DFT results

Rb2Li4SbBi (Pmm2, No. 25), V_Rb[0] center (site 2 of 2), 32-site supercell
functional: GGA-PBEsol
average outward displacement of the defect's nearest neighbors: -0.034 angstrom
maximum change in position of a host atom: 0.152 angstrom

HfZrTiTe6 (Cm, No. 8), isolated sheet, 1 layer thick
functional: HSE06+D3(BJ)
remark: doubtful: it includes the strain energy of another functional's geometry
enthalpy of formation: -0.7 eV/atom

PtZn3, slab model of the (100) surface, thickness ≈ 8 Å, Pd substituted for the outermost Pt
functional: TM
remark: doubtful
average DOS within approximately ±0.2 eV of the Fermi level: 0.285 states/eV per atom

scheelite-type potassium tetraoxoruthenate(VII), Sr_K center, 1 in every 4 substituted
functional: r²SCAN
lattice parameter a: 5.537 angstrom
c-axis length: 12.49 angstrom
mean dopant-site bond length (CN = 8): 2.634 angstrom
volume change per atom: -4.735 %

lithium orthoantimonate (P2/c, No. 13), (110)-oriented surface, 7.6 Å slab
functional: PBEsol+D3(BJ)
remark: doubtful: it includes the strain energy of another functional's geometry
E_surf: 2.1 J/m^2

FeInGaO4 (Imma, No. 74), Ga_Fe[0] center, 28-site supercell
functional: HSE12s
total spin magnetic moment of the cell: 12.08 Bohr magnetons
maximum atom-resolved spin moment: 3.675 Bohr magnetons

ordered Zr0.5Ti0.5Te2 (P2/m, No. 10), Sn_Te center (next to 1 Ti and 2 Zr), 1 in every 16 substituted
functional: PET-MAD-S 1.6 (machine-learned potential)
remark: doubtful: it includes the strain energy of another functional's geometry
ΔE_sub: 2.3 eV

Y2IrPdC (P4/mmm), Lu substituting for Y, 1 in 12
functional: HSE12s
average DOS within approximately ±0.4 eV of the Fermi level: 0.343 states/eV per atom

AcYTl2Se4 (P2/m, No. 10)
functional: DD-RSH-CAM
calculated maximum gap around the Fermi energy: 2.177 eV
calculated electronic gap between occupied and empty levels: 2.177 eV

Sc5SiS5 (C2/m)
functional: r²SCAN
average DOS within approximately ±0.4 eV of the Fermi level: 0.215 states/eV per atom

ordered In0.2Ga0.8As0.4Sb0.6 (R3m, No. 160), Ge_Sb center (site 3 of 3), 1 in every 9 substituted
functional: r²SCAN
average DOS within approximately ±0.4 eV of the Fermi level: 0.144 states/eV per atom

Ti3ZnC2 (P63/mmc), Hf substituting for Ti (3-fold site), 1 in 24
functional: GGA-PBEsol
average DOS within approximately ±0.4 eV of the Fermi level: 0.511 states/eV per atom

CaCuBN (P4/nmm, No. 129), V_B[0] center, vs. pure elements, 32 atoms/cell
functional: rev-vdW-DF2
remark: doubtful: it includes the strain energy of another functional's geometry
ΔE_f: 2.4 eV

Sc5BiSe4 (Immm, No. 71), (001)-oriented surface, 9.7 Å slab
functional: HSE
remark: doubtful: it includes the strain energy of another functional's geometry
E_surf: 0.8 J/m^2

ordered Hf0.5Ti0.5GeO4 (P2, No. 3), H_i[0] center, 24-site supercell
functional: HSE
calculated maximum gap around the Fermi energy: 4.336 eV
calculated electronic gap between occupied and empty levels: 0.000 eV

B2 HfRu (Pm-3m), (110) surface, 4.5 Å film
functional: GGA-PBEsol
average DOS within approximately ±0.2 eV of the Fermi level: 0.660 states/eV per atom

Sr2TaNbO7 (Amm2, No. 38)
functional: GGA-PBEsol
enthalpy of formation: -3.1 eV/atom

VRh2Pt (Ama2, No. 40), (100)-oriented surface, 6.5 Å slab
functional: HSE
vacuum work function: 5.2 eV

Ag2GeTe3 (Cmc21), (110) surface, 13.2 Å film
functional: r²SCAN
electron affinity χ: 4.5 eV

Sc2ZrNi4Si4 (Immm, No. 71), Ge_Si center (9-fold site), x_Ge = 12.5%
functional: HISS
average DOS within approximately ±0.4 eV of the Fermi level: 0.316 states/eV per atom

ordered Hf0.5Zr0.375Ti0.125 (Pmn21, No. 31), Na_Zr center (site 1 of 2), 1 in every 12 substituted
functional: GGA-PBEsol
average DOS within approximately ±0.4 eV of the Fermi level: 1.062 states/eV per atom

Ta2Fe3Co, slab model of the (10-10) surface, around 12 Å in thickness, indices relative to the ordered structure's axes, outermost Fe exchanged for Mo
functional: PBEsol+DMFT
highest long-lived on-site d-electron moment in the paramagnetic (PM) phase: 0.951 Bohr magnetons
maximum equal-time d-shell moment: 2.038 Bohr magnetons
quasiparticle mass renormalization: 1.807

MgZn3Se3Te (R3m), (11-20) surface, 10.3 Å film
functional: GGA-PBEsol
electron affinity χ: 3.7 eV

Nb2Ir2GaBi (Fdd2), Os substituting for Ir, 1 in 8
functional: SCAN+rVV10
remark: doubtful: it includes the strain energy of another functional's geometry
ΔE_sub: 1.7 eV